First-principles data

the second transition state in the aqueous cleavage of the Cd-S bond of Cd(OH)(H2O)2-SH (a cluster model of CdS) by HCl, 3 further explicit waters, etchant at 1 mol/L, its parts already together, a path on which the metal first binds the new group; at this point: Cd-S breaks by ωB97M-V/SMD//B3LYP-D4 → Cd-S Wiberg bond order (bond to the leaving group) 0.04, intrinsic atomic orbital charge on the central Cd 1.53 e, intrinsic atomic orbital charge on the leaving S -0.81 e
TS2 structure on the Cd–S cleavage pathway of Cd(OH)(H2O)2-SH (a molecular model of CdS) reacting with HBr in water, 3 further explicit waters, etchant at 1 mol/L, its parts already together, a path on which the metal first binds the new group; at this point: Cd-S breaks by ωB97M-V/SMD//B3LYP-D4 → Cd-S Wiberg bond order (bond to the leaving group) 0.06, intrinsic atomic orbital charge on the central Cd 1.50 e, intrinsic atomic orbital charge on the leaving S -0.80 e